DFT results

## an NbOI2-type monolayer of NbOI2, at +4% strain along the metal-oxygen chain axis with the other axis held, relaxed from a polar start
PBEsol results
remark: the same calculation in r2SCAN+rVV10 missed its lab check
polar displacement of the metal atoms along the metal–oxygen chains: 0.212 Å